Simulation summary

TaN [P-62m] (ε-phase structure, in tension along [2-1-10], other stresses relaxed) was studied in DFT-r2SCAN, where its bond distance r_Ta–N (bond with the largest elongation, ε_tensile = 0%) equals 2.041 angstrom, its bond distance r_Ta–N (bond with the largest elongation, ε_tensile = 1%) equals 2.052 angstrom, its bond distance r_Ta–N (bond with the largest elongation, ε_tensile = 2.5%) equals 2.069 angstrom, its bond distance r_Ta–N (bond with the largest elongation, ε_tensile = 5%) equals 2.102 angstrom, its bond distance r_Ta–N (bond with the largest elongation, ε_tensile = 7.5%) equals 2.138 angstrom and its bond distance r_Ta–N (bond with the largest elongation, ε_tensile = 10%) equals 2.181 angstrom.